Calculations on InOBr [Pmmn] (+4.5% uniaxial strain along [010], other dimensions held) with PET-OMat-S+D3(BJ) (machine-learned potential) yield a strain-induced change in total energy of 12.46 meV per atom and a uniaxial stress (+ tensile, − compressive) of 3.859 GPa. Calculations on Sr2GaMnO5F [#47] (strained +1.5% in shear between [100] and [001]) with PET-OMat-S (machine-learned potential) (remark: not the ground state) yield a strain-induced change in total energy of 0.830 meV per atom and a shear stress of 1.474 GPa. Calculations on BaSr2Ti3O9 [#123] (under uniaxial strain of -1.5% in the [110] direction) with PBEsol yield a strain-induced change in total energy of 2.651 meV per atom and a uniaxial stress (+ tensile, − compressive) of -4.496 GPa. With PET-OMat-S+D3(BJ) (machine-learned potential), we obtain for Pb2AlTaO6 [#123] (strained +3% in shear between [001] and [110]) a strain-induced change in total energy of 3.784 meV per atom and a shear stress of 3.267 GPa. Calculations on NiAl2 [C2/m] (-2.25% biaxial strain in the (001) plane, other dimensions held) with PET-OMat-S (machine-learned potential) yield a strain-induced change in total energy of 12.35 meV per atom and an average in-plane stress (tensile positive) of -6.953 GPa. Calculations on Hf3CoRu2B3 [#38] ((100) plane strained biaxially by +1%) with MACE-MPA-0 (machine-learned potential) yield a strain-induced change in total energy of 3.021 meV per atom and an average in-plane stress (tensile positive) of 3.782 GPa. With PET-MAD-S 1.6 (machine-learned potential), we obtain for an isolated sheet of Sc2Se2Te (biaxial strain ε_∥ = -0.75%) a strain-induced change in total energy of 0.941 meV per atom and a mean in-plane 2D stress (positive = tensile) of -0.783 N/m. Calculations on GaAlAs2 [P3m1] (+2% biaxial strain in the (0001) plane, other dimensions held) with PBEsol yield a strain-induced change in total energy of 9.582 meV per atom and an average in-plane stress (tensile positive) of 3.238 GPa. With CHGNet 0.3.0 (machine-learned potential), we obtain for gamma-HMnO2 (strained +0.75% in shear between [100] and [010]) a strain-induced change in total energy of 0.059 meV per atom and a shear stress of 0.283 GPa. With Tersoff (force field), we obtain for SiGe [R-3m] (+2% uniaxial strain along [11-20]) a strain-induced change in total energy of 3.832 meV per atom and a uniaxial stress (+ tensile, − compressive) of 2.887 GPa. With PET-OMAD-S (machine-learned potential), we obtain for Pb2SnTiO6 [#99] (under uniaxial strain of -1% in the [100] direction) a strain-induced change in total energy of 0.793 meV per atom and a uniaxial stress (+ tensile, − compressive) of -1.929 GPa. With HSE06, we obtain for rutile TiO2 [P42/mnm] (-1.5% uniaxial strain along [001]) (remark: doubtful: it includes the strain energy of another functional's geometry) a strain-induced change in total energy of 4.043 meV per atom.